Simulation summary

BPSG with an atomic ratio B:P:Si = 3:2:14 (modeled as Si28B6P4O75), reaction P-O + H2O → P-OH + H-O of one molecule with one P-O bond, single representative site, bond length 1.57 Å, bond angle 127° at the leaving O, nearest neighbors 4 O for the attacked P and 1 P and 1 Si for the leaving O by r2SCAN+rVV10 (remark: this method missed its lab check on reaction energies; the glass is a bond-switching model) → ΔEr with respect to the isolated gas molecule and the empty glass host (exothermic if < 0) -0.44 eV
V_O with added F near the a-Al2O3/a-InGaZn4O7 interface, depth in a-Al2O3 = 0.1 Å, relative to interface 1 by HISS (remark: one site in one model; shallow levels aren't counted) → stable charge state q for any EF in the a-InGaZn4O7 gap 1 e
α-cristobalite SiO2(101) with 2.4 OSiMe3 and 2.4 OH per nm², etch step (*O)Si(CH3)3 + HF(g) + HF(g) → *OH + HF(g) + SiF(CH3)3(g) (HF breaking the last Si-O back bond, with a second HF as the proton's relay), 1.63 nm² cell by r2SCAN+rVV10 → zero-point vibrational energy correction to the barrier from the adsorbed state -0.02 eV, ZPE correction to the transition-state energy (vs. separated reactants) 0.15 eV, ZPVE correction to the pre-reaction co-adsorption energy of both molecules 0.17 eV, ZPVE correction to ΔE_rxn (separated products relative to separated reactants) 0.03 eV
cubic Zr3Cu2Zn (space group Fd-3m, no. 227), r2SCAN lattice parameters and atomic positions by HSE06 + Boltzmann transport with a constant mean free path (remark: the same calculation in r2SCAN missed its lab check) → low-field Hall coefficient R0 at T = 295 K -2.06 ×10⁻¹⁰ m³/C
BaMg2 (space group P63/mmc), r2SCAN structure by PBEsol + Boltzmann transport with a constant relaxation time (remark: the same calculation in r2SCAN missed its lab check on Hall coefficients for a constant mean free path; so anisotropic that a polycrystal's value can lie far from the mean) → ordinary Hall effect (OHE) coefficient in a weak a-axis magnetic field at 295 K (negative for electrons) 5.83 ×10⁻¹⁰ m³/C, low-field ordinary Hall coefficient RH at 295 K for B ∥ c 4.07 ×10⁻¹⁰ m³/C, low-field ordinary Hall constant at 295 K, averaged over field directions (positive if hole-like) 5.25 ×10⁻¹⁰ m³/C
polar orthorhombic (Pca21) ZrO2 with C on 6.25% of the cation sites, stress-free, one quasi-random Zr30C2O64 cell by r2SCAN (remark: not checked against measurements) → lattice constant a 5.282 Å, lattice constant b 5.084 Å, unit-cell parameter c 5.096 Å
an isolated pair of neutral Rb and Ba atoms, lowest electronic state found, relative to the separate atoms by scalar-relativistic CCSD(T) (remark: not checked against measurements) → interaction energy ΔE_int at 1 Å 275.0 eV, interaction energy ΔE_int at 1.1 Å 193.2 eV, interaction energy ΔE_int at 1.2 Å 137.9 eV, interaction energy ΔE_int at 1.3 Å 98.92 eV, interaction energy ΔE_int at 1.4 Å 71.61 eV, interaction energy ΔE_int at 1.5 Å 52.24 eV
wurtzite cadmium(II) selenide, Ge-on-Se substitution by r2SCAN+rVV10 with HSE06 band edges (remark: a further charge may be stable) → lowest thermodynamically stable charge state -1 e
cubic Al3Sc (scandium trialuminide) (space group Pm-3m, no. 221), germanium on the aluminum sublattice at an SISF on (111), displacement vector 1/3[-1-12] by RPBE on r2SCAN geometries (remark: not checked against measurements) → segregation energy at the site closest to the fault plane (negative = bound) -0.067 eV
cubic Cu (copper) (space group Fm-3m, no. 225), substrate-free layer, 3.1 nm thick, parallel to the (111) plane, thickness: 15 atomic layers, top-side adsorbate: ordered N at 9 atoms/nm², temperature: 300 K, transport direction: [1-21] by PBEsol on rescaled r2SCAN geometries (remark: not checked against measurements) → ballistic conductance per unit width at E − EF = -0.2 eV 37.0 G₀/nm, ballistic conductance per unit width at E − EF = -0.1 eV 37.2 G₀/nm, ballistic conductance per unit width at E − EF = +0.1 eV 35.5 G₀/nm, ballistic conductance per unit width at E − EF = +0.2 eV 33.4 G₀/nm
hexagonal lanthanum sesquioxide (space group P-3m1, no. 164), C-on-La substitution by r2SCAN → Q_Bader(C), q = +1 2.29 e, Q_Bader(C), q = -1 1.09 e
gas-phase dissociative ionization e⁻ + InMe3(NH3) → InMe2(NH3)⁺ + CH3 + 2 e⁻ by PBE0-D3(BJ)//ωB97X-D3(BJ) (remark: not checked against measurements) → thermodynamic threshold energy at 0 K 7.74 eV
tetragonal W5Si3 (pentatungsten trisilicide) (space group I4/mcm, no. 140), off-center O on the W site, 4b sublattice of W by r2SCAN → defect relaxation volume (192-site supercell) -2.7 Å^3, shortest defect–W distance 2.02 Å, off-center displacement of the O defect atom 1.32 Å, QTAIM charge of the O defect atom -1.19 e
amorphous In-Ga-Zn oxide (In:Ga:Zn = 2:1:3), O atom (bonded to 2 In and 2 Zn at 1.98 to 2.21 Å) (the lower in coupling of 2 such), defect-free, quenched sample 2 by r2SCAN (remark: such values missed their lab check; a learned potential made the glass) → ¹⁷O quadrupole coupling constant (C_Q) -2.15 MHz, electric field gradient asymmetry parameter 0.09
rutile (titanium(IV) oxide), Ar at an interstitial site, atoms exchanged with reservoirs of the pure elements by HSE06 (remark: a lower state may be missing; the guest may have taken a host atom's site; not checked against measurements) → defect formation enthalpy with the Fermi energy at midgap 6.70 eV, favored charge state for the Fermi level at the gap center 2 e, E_f(q = +2, EF = E_VBM) 3.30 eV
gas-phase dissociative electron attachment e⁻ + IrCp(PMe3) → Ir(PMe3) + Cp⁻ by PBE0-D3(BJ)//ωB97X-D3(BJ) (remark: not checked against measurements) → thermodynamic threshold energy at 0 K 1.45 eV